Calculated properties

crystal & symmetry & method & remark & computed onset above band gap [eV] & onset of direct absorption at 10 per μm [eV] & direct absorption at 589 nm [per μm] & efficiency of an ideal solar cell 0.5 μm thick by direct absorption [%] \\
\hline
Rb2ErPuTe4 & P2/m & r²SCAN+rVV10 shifted to the HSE06 gap & 4f levels left out & 0.22 & 3.13 & 0.40 & 14.8 \\
CuAlW$_{2}$O$_{8}$ & P2/c, #13 & r²SCAN shifted to the HSE06 gap & - & 0.30 & 2.07 & 14 & 19.3 \\